Compound	Symmetry	Case	Method	Remark	Result
tetragonal Mo1 Ti5 Zn4	No. 123	neutral Zn-on-Ti antisite (site 2 of 3), 40 atoms per supercell	HSEsol	-	D(E) averaged from about 0.4 eV below to about 0.4 eV above E_F 0.556 states/eV per atom
orthorhombic Co3 Pt5	No. 65	-	GGA-PBEsol	-	D(E) averaged from about 0.4 eV below to about 0.4 eV above E_F 1.207 states/eV per atom; electron spin polarization in an energy window around E_F -45.56 %; maximum spin magnetic moment on a single atom 1.945 μB
D03 triiron silicide	-	Cr atom occupying a Si lattice site, 1-in-8 replacement	vdW-DF2	doubtful	D(E) averaged from about 0.4 eV below to about 0.4 eV above E_F 0.991 states/eV per atom; electron spin polarization in an energy window around E_F 8.35 %; total spin moment m_s of the cell 38.84 μB; maximum spin magnetic moment on a single atom 2.526 μB
hexagonal Mo4 Ni3	No. 191	-	r²SCAN	-	D(E) averaged from about 0.4 eV below to about 0.4 eV above E_F 1.102 states/eV per atom
Ruddlesden–Popper bilayer strontium ruthenate	No. 68	Sb atom occupying a Ru lattice site, 1-in-8 replacement	GGA-PBEsol	-	D(E) averaged from about 0.4 eV below to about 0.4 eV above E_F 0.402 states/eV per atom; electron spin polarization in an energy window around E_F -24.65 %; total spin moment m_s of the cell 11.66 μB; maximum spin magnetic moment on a single atom 1.027 μB
La3Ru2Zn9	C2/m	-	HSE06	-	D(E) averaged from about 0.4 eV below to about 0.4 eV above E_F 0.525 states/eV per atom
tetragonal B2 Nb3	No. 127	Mg atom occupying a Nb lattice site (12-fold site), 1-in-18 replacement	r2SCAN+rVV10	-	D(E) averaged from about 0.4 eV below to about 0.4 eV above E_F 0.325 states/eV per atom
monoclinic Sb6 Y5 Zr1	No. 12	neutral Y vacancy (site 1 of 3), 36 atoms per supercell	r²SCAN	-	D(E) averaged from about 0.4 eV below to about 0.4 eV above E_F 0.200 states/eV per atom
triclinic C6 Ta2 W1 Zr3	No. 1	-	GGA-PBEsol	-	D(E) averaged from about 0.4 eV below to about 0.4 eV above E_F 0.308 states/eV per atom
monoclinic Hf5 N6 Y1	No. 12	-	r2SCAN+SOC	-	D(E) averaged from about 0.4 eV below to about 0.4 eV above E_F 0.266 states/eV per atom
tetragonal Cu1 Ni1 Ru2	No. 123	Fe atom occupying a Cu lattice site, 1-in-9 replacement	GGA-PBEsol	-	D(E) averaged from about 0.4 eV below to about 0.4 eV above E_F 1.252 states/eV per atom; electron spin polarization in an energy window around E_F -0.39 %; maximum spin magnetic moment on a single atom 2.192 μB
BaTaRuAs2	I-4m2	Si substituting for As, 1 in 10	GGA-PBEsol	-	D(E) averaged from about 0.4 eV below to about 0.4 eV above E_F 0.516 states/eV per atom
monoclinic C2 Hf3 N2 Ti1	No. 12	neutral C vacancy (next to 6 Hf), 48 atoms per supercell	GGA-PBEsol	-	D(E) averaged from about 0.4 eV below to about 0.4 eV above E_F 0.265 states/eV per atom
MnPd5	Amm2	-	r²SCAN	-	D(E) averaged from about 0.4 eV below to about 0.4 eV above E_F 1.122 states/eV per atom; maximum spin magnetic moment on a single atom 4.143 μB
Ca5AuZn4	P4/mmm	neutral Zn vacancy (site 1 of 2), 40-atom cell	MVS	-	D(E) averaged from about 0.4 eV below to about 0.4 eV above E_F 0.611 states/eV per atom
trigonal Co5 Cu2	No. 156	Ni atom occupying a Co lattice site (site 5 of 10), doped with 10% nickel	HSE06	doubtful: the cells may be in different spin or electronic states, so their differences needn't come from the stated change	D(E) averaged from about 0.4 eV below to about 0.4 eV above E_F 0.332 states/eV per atom; electron spin polarization in an energy window around E_F -35.28 %; total spin moment m_s of the cell 17.68 μB; maximum spin magnetic moment on a single atom 2.088 μB
TiAg3Zn12	P4/mmm	-	GGA-PBEsol	-	D(E) averaged from about 0.4 eV below to about 0.4 eV above E_F 0.291 states/eV per atom
tetragonal Hf12 In3 Mg1	No. 123	-	vdW-DF3-opt1	-	D(E) averaged from about 0.4 eV below to about 0.4 eV above E_F 0.869 states/eV per atom
triclinic La2 Sc1 Te6 Y3	No. 2	neutral native La interstitial, 36 atoms per supercell	GGA-PBEsol	-	D(E) averaged from about 0.4 eV below to about 0.4 eV above E_F 0.699 states/eV per atom
tetragonal Hf1 Mo1 Rh1 Zr1	No. 99	Pd atom occupying a Rh lattice site, 1-in-8 replacement	r²SCAN	-	D(E) averaged from about 0.4 eV below to about 0.4 eV above E_F 0.744 states/eV per atom
monoclinic Se4 Te1 V1	No. 12	Sb atom occupying a Te lattice site, 1-in-6 replacement	r2SCAN+D3(BJ)	-	D(E) averaged from about 0.4 eV below to about 0.4 eV above E_F 0.305 states/eV per atom; electron spin polarization in an energy window around E_F 40.44 %; total spin moment m_s of the cell 7.276 μB; maximum spin magnetic moment on a single atom 1.613 μB
K2RuF6	P-3m1	-	r²SCAN	doubtful: the run may have ended in a false, metastable or unconverged electronic or spin state	D(E) averaged from about 0.4 eV below to about 0.4 eV above E_F 0.337 states/eV per atom; electron spin polarization in an energy window around E_F -100 %
monoclinic Ca2 Hf1 N4 Ta1	No. 10	O atom occupying a N lattice site (next to 3 Ca, 2 Hf and 1 Ta), 1-in-16 replacement	r²SCAN	-	D(E) averaged from about 0.4 eV below to about 0.4 eV above E_F 0.216 states/eV per atom
NbWS2Se2	P3m1	-	HSEsol	-	D(E) averaged from about 0.4 eV below to about 0.4 eV above E_F 0.311 states/eV per atom